{"formula": "Zr3Cu2AuAl3", "sg": "P-62m", "xc": "DFT-r2SCAN", "electrons per atom (filled shells, Zr 4d)": 3.1, "band centre from the Fermi level (filled shells, Zr 4d) [eV]": -2.09, "electrons per atom (filled shells, Cu 3d)": 9.6, "band centre from the Fermi level (filled shells, Cu 3d) [eV]": -3.66, "electrons per atom (filled shells, Au 5d)": 9.4, "band centre from the Fermi level (filled shells, Au 5d) [eV]": -6.51}
{"formula": "ScNiRhIn", "sg": "F-43m", "xc": "DFT-r2SCAN", "electrons per atom (filled shells, Sc 3d)": 1.8, "band centre from the Fermi level (filled shells, Sc 3d) [eV]": -2.51, "electrons per atom (filled shells, Ni 3d)": 8.9, "band centre from the Fermi level (filled shells, Ni 3d) [eV]": -2.04, "electrons per atom (filled shells, Rh 4d)": 8.5, "band centre from the Fermi level (filled shells, Rh 4d) [eV]": -2.66}
{"formula": "Ba2Al3Si2", "sg": "C2/m", "xc": "DFT-r2SCAN", "electrons per atom (filled shells, Ba 5p)": 6.0, "band centre from the Fermi level (filled shells, Ba 5p) [eV]": -13.63, "electrons per atom (filled shells, Al 3p)": 2.4, "band centre from the Fermi level (filled shells, Al 3p) [eV]": -3.16, "electrons per atom (filled shells, Si 3p)": 3.3, "band centre from the Fermi level (filled shells, Si 3p) [eV]": -2.30}
{"formula": "PuPt2Si2", "sg": "P4/nmm", "xc": "DFT-r2SCAN", "electrons per atom (filled shells, Si 3p)": 2.7, "band centre from the Fermi level (filled shells, Si 3p) [eV]": -4.16}
{"formula": "Ba2ScPd7P3", "sg": "I-4m2", "xc": "DFT-r2SCAN", "electrons per atom (filled shells, P 3p)": 4.0, "band centre from the Fermi level (filled shells, P 3p) [eV]": -3.33}
{"formula": "Cs2U3PuO12", "sg": "R-3m", "xc": "r²SCAN+U", "electrons per atom (filled shells, Cs 5p)": 6.0, "band centre from the valence band top (filled shells, Cs 5p) [eV]": -7.49, "electrons per atom (filled shells, U 6d)": 1.7, "band centre from the valence band top (filled shells, U 6d) [eV]": -3.71, "electrons per atom (filled shells, U 5f)": 2.4, "band centre from the valence band top (filled shells, U 5f) [eV]": -2.41}
{"formula": "Mg3TiIr4", "sg": "P4/mmm", "xc": "DFT-r2SCAN", "electrons per atom (filled shells, Ti 3d)": 2.8, "band centre from the Fermi level (filled shells, Ti 3d) [eV]": -2.63, "electrons per atom (filled shells, Ir 5d)": 8.4, "band centre from the Fermi level (filled shells, Ir 5d) [eV]": -2.41}
{"formula": "C14H14N2Na2O5", "sg": "Pc", "xc": "r²SCAN+rVV10", "electrons per atom (filled shells, H 1s)": 0.6, "band centre from the valence band top (filled shells, H 1s) [eV]": -6.61}
{"formula": "CdBeTe2", "sg": "Pna2_1", "xc": "r²SCAN+rVV10", "electrons per atom (filled shells, Cd 4d)": 10, "band centre from the valence band top (filled shells, Cd 4d) [eV]": -8.44, "electrons per atom (filled shells, Te 5s)": 1.6, "band centre from the valence band top (filled shells, Te 5s) [eV]": -11.06, "electrons per atom (filled shells, Te 5p)": 4.6, "band centre from the valence band top (filled shells, Te 5p) [eV]": -2.39}
{"formula": "K2UWO6", "sg": "I4/mmm", "xc": "r²SCAN+U", "electrons per atom (filled shells, K 3p)": 6.0, "band centre from the valence band top (filled shells, K 3p) [eV]": -13.31, "electrons per atom (filled shells, U 6d)": 1.6, "band centre from the valence band top (filled shells, U 6d) [eV]": -4.63, "electrons per atom (filled shells, U 5f)": 2.6, "band centre from the valence band top (filled shells, U 5f) [eV]": -2.33}
{"formula": "Ta3W2Rh", "sg": "P4/mmm", "xc": "DFT-r2SCAN", "electrons per atom (filled shells, Ta 5d)": 3.9, "band centre from the Fermi level (filled shells, Ta 5d) [eV]": -2.74, "electrons per atom (filled shells, W 5d)": 5.1, "band centre from the Fermi level (filled shells, W 5d) [eV]": -2.36, "electrons per atom (filled shells, Rh 4d)": 8.2, "band centre from the Fermi level (filled shells, Rh 4d) [eV]": -3.56}
{"formula": "C14H12Cl3N5Os", "sg": "C2/c", "xc": "r²SCAN+rVV10", "electrons per atom (filled shells, Os 5d)": 5.6, "band centre from the valence band top (filled shells, Os 5d) [eV]": -4.20, "electrons per atom (filled shells, C 2p)": 2.8, "band centre from the valence band top (filled shells, C 2p) [eV]": -4.88, "electrons per atom (filled shells, N 2p)": 3.3, "band centre from the valence band top (filled shells, N 2p) [eV]": -5.69}
{"formula": "Ca3Au3Ga8", "sg": "C2/m", "xc": "DFT-r2SCAN", "electrons per atom (filled shells, Au 5d)": 9.6, "band centre from the Fermi level (filled shells, Au 5d) [eV]": -5.31, "electrons per atom (filled shells, Ga 4s)": 1.2, "band centre from the Fermi level (filled shells, Ga 4s) [eV]": -6.46, "electrons per atom (filled shells, Ga 4p)": 2.4, "band centre from the Fermi level (filled shells, Ga 4p) [eV]": -3.43}
{"formula": "Y4IrZn3", "sg": "P4/mmm", "xc": "DFT-r2SCAN", "electrons per atom (filled shells, Y 4d)": 2.4, "band centre from the Fermi level (filled shells, Y 4d) [eV]": -2.02, "electrons per atom (filled shells, Ir 5d)": 8.1, "band centre from the Fermi level (filled shells, Ir 5d) [eV]": -2.48, "electrons per atom (filled shells, Zn 3d)": 9.9, "band centre from the Fermi level (filled shells, Zn 3d) [eV]": -7.25}
{"formula": "Li8Zn2Ge3", "sg": "R-3c", "xc": "DFT-r2SCAN", "electrons per atom (filled shells, Zn 3d)": 10, "band centre from the Fermi level (filled shells, Zn 3d) [eV]": -7.68, "electrons per atom (filled shells, Ge 4s)": 1.6, "band centre from the Fermi level (filled shells, Ge 4s) [eV]": -8.58, "electrons per atom (filled shells, Ge 4p)": 4.3, "band centre from the Fermi level (filled shells, Ge 4p) [eV]": -2.31}
{"formula": "KNa2CuF8", "sg": "P-1", "xc": "DFT-r2SCAN", "electrons per atom (filled shells, K 3p)": 6.0, "band centre from the valence band top (filled shells, K 3p) [eV]": -9.58, "electrons per atom (filled shells, Cu 3d)": 8.6, "band centre from the valence band top (filled shells, Cu 3d) [eV]": -4.28, "electrons per atom (filled shells, F 2p)": 5.5, "band centre from the valence band top (filled shells, F 2p) [eV]": -1.87}
{"formula": "ordered PbTe0.5S0.5", "sg": "R-3m", "xc": "r²SCAN+rVV10", "electrons per atom (filled shells, Pb 6s)": 1.9, "band centre from the valence band top (filled shells, Pb 6s) [eV]": -7.52, "electrons per atom (filled shells, Pb 6p)": 1.7, "electrons per atom (filled shells, Te 5s)": 1.8, "band centre from the valence band top (filled shells, Te 5s) [eV]": -10.76, "electrons per atom (filled shells, Te 5p)": 4.4}
{"formula": "Ba5Al3F19", "sg": "I4/m", "xc": "DFT-r2SCAN", "electrons per atom (filled shells, Ba 5p)": 5.9, "band centre from the valence band top (filled shells, Ba 5p) [eV]": -8.51, "electrons per atom (filled shells, Al 3p)": 0.5, "band centre from the valence band top (filled shells, Al 3p) [eV]": -3.11, "electrons per atom (filled shells, F 2p)": 5.8, "band centre from the valence band top (filled shells, F 2p) [eV]": -1.56}
{"formula": "ordered Ba2FeW0.5Mo0.5O6", "sg": "C2", "xc": "r²SCAN+U", "electrons per atom (filled shells, Mo 4d)": 3.3, "band centre from the valence band top (filled shells, Mo 4d) [eV]": -5.41, "electrons per atom (filled shells, O 2p)": 5.1, "band centre from the valence band top (filled shells, O 2p) [eV]": -3.51}
{"formula": "Sr3Ni4Sn4", "sg": "Immm", "xc": "DFT-r2SCAN", "electrons per atom (filled shells, Ni 3d)": 9.0, "band centre from the Fermi level (filled shells, Ni 3d) [eV]": -1.46, "electrons per atom (filled shells, Sn 5s)": 1.6, "band centre from the Fermi level (filled shells, Sn 5s) [eV]": -7.53, "electrons per atom (filled shells, Sn 5p)": 3.4, "band centre from the Fermi level (filled shells, Sn 5p) [eV]": -2.40}
{"formula": "Heusler Ni2NbGa", "sg": "Fm-3m", "xc": "DFT-r2SCAN", "electrons per atom (filled shells, Ni 3d)": 8.8, "band centre from the Fermi level (filled shells, Ni 3d) [eV]": -2.25, "electrons per atom (filled shells, Nb 4d)": 4.4, "band centre from the Fermi level (filled shells, Nb 4d) [eV]": -3.18, "electrons per atom (filled shells, Ga 4s)": 1.1, "band centre from the Fermi level (filled shells, Ga 4s) [eV]": -7.91}
{"formula": "Y8ZnGe3Te4", "sg": "R-3m", "xc": "r²SCAN+rVV10", "electrons per atom (filled shells, Y 4d)": 2.1, "band centre from the Fermi level (filled shells, Y 4d) [eV]": -2.40, "electrons per atom (filled shells, Zn 3d)": 9.9, "band centre from the Fermi level (filled shells, Zn 3d) [eV]": -7.30, "electrons per atom (filled shells, Ge 4s)": 1.4, "band centre from the Fermi level (filled shells, Ge 4s) [eV]": -8.01}
{"formula": "CuS3Br", "sg": "Pmna", "xc": "DFT-r2SCAN", "electrons per atom (filled shells, Cu 3d)": 9.7, "band centre from the valence band top (filled shells, Cu 3d) [eV]": -1.43, "electrons per atom (filled shells, S 3p)": 4.0, "electrons per atom (filled shells, Br 4p)": 5.6, "band centre from the valence band top (filled shells, Br 4p) [eV]": -2.46}
{"formula": "Ni3Te2", "sg": "C2/m", "xc": "r²SCAN+rVV10", "electrons per atom (filled shells, Ni 3d)": 8.9, "band centre from the Fermi level (filled shells, Ni 3d) [eV]": -1.98, "electrons per atom (filled shells, Te 5s)": 1.8, "band centre from the Fermi level (filled shells, Te 5s) [eV]": -12.17, "electrons per atom (filled shells, Te 5p)": 4.3, "band centre from the Fermi level (filled shells, Te 5p) [eV]": -4.21}
{"formula": "La2PtZn7", "sg": "P-4m2", "xc": "DFT-r2SCAN", "electrons per atom (filled shells, La 5d)": 2.7, "band centre from the Fermi level (filled shells, La 5d) [eV]": -2.08, "electrons per atom (filled shells, La 4f)": 0.2, "band centre from the Fermi level (filled shells, La 4f) [eV]": -1.56, "electrons per atom (filled shells, Pt 5d)": 9.2, "band centre from the Fermi level (filled shells, Pt 5d) [eV]": -3.27}
{"formula": "CuTi3S6", "sg": "R-3", "xc": "DFT-r2SCAN", "electrons per atom (filled shells, Cu 3d)": 9.6, "band centre from the Fermi level (filled shells, Cu 3d) [eV]": -2.74, "electrons per atom (filled shells, Ti 3d)": 2.7, "band centre from the Fermi level (filled shells, Ti 3d) [eV]": -3.59, "electrons per atom (filled shells, S 3p)": 4.6, "band centre from the Fermi level (filled shells, S 3p) [eV]": -3.92}
{"formula": "manganese metatitanate (MnTiO3)", "sg": "Pnma", "xc": "r²SCAN+U", "electrons per atom (filled shells, Mn 3d)": 5.2, "band centre from the valence band top (filled shells, Mn 3d) [eV]": -2.18, "electrons per atom (filled shells, Ti 3d)": 1.9, "band centre from the valence band top (filled shells, Ti 3d) [eV]": -4.17, "electrons per atom (filled shells, O 2p)": 5.0, "band centre from the valence band top (filled shells, O 2p) [eV]": -3.34}
{"formula": "C5H16N2O10Te2V2", "sg": "P-1", "xc": "r²SCAN+U+rVV10", "electrons per atom (filled shells, Te 5p)": 1.8, "band centre from the valence band top (filled shells, Te 5p) [eV]": -4.23}
{"formula": "C16H16N2O4Zn", "sg": "P2/c", "xc": "r²SCAN+rVV10", "electrons per atom (filled shells, N 2p)": 3.7, "band centre from the valence band top (filled shells, N 2p) [eV]": -4.62, "electrons per atom (filled shells, H 1s)": 0.7, "band centre from the valence band top (filled shells, H 1s) [eV]": -5.26, "electrons per atom (filled shells, Zn 3d)": 9.9, "band centre from the valence band top (filled shells, Zn 3d) [eV]": -4.32}
{"formula": "C8H16Cl6O5Re2", "sg": "P-1", "xc": "r²SCAN+rVV10", "electrons per atom (filled shells, Re 5d)": 4.4, "band centre from the valence band top (filled shells, Re 5d) [eV]": -5.20, "electrons per atom (filled shells, H 1s)": 0.7, "band centre from the valence band top (filled shells, H 1s) [eV]": -5.15, "electrons per atom (filled shells, C 2p)": 2.9, "band centre from the valence band top (filled shells, C 2p) [eV]": -4.76}
{"formula": "Tl2SrNb2O7", "sg": "C2/m", "xc": "r²SCAN+rVV10", "electrons per atom (filled shells, O 2p)": 4.9, "band centre from the valence band top (filled shells, O 2p) [eV]": -2.72}
{"formula": "Ca3Se2S", "sg": "Immm", "xc": "r²SCAN+rVV10", "electrons per atom (filled shells, Se 4p)": 5.4, "band centre from the valence band top (filled shells, Se 4p) [eV]": -1.50, "electrons per atom (filled shells, S 3p)": 5.4, "band centre from the valence band top (filled shells, S 3p) [eV]": -1.73}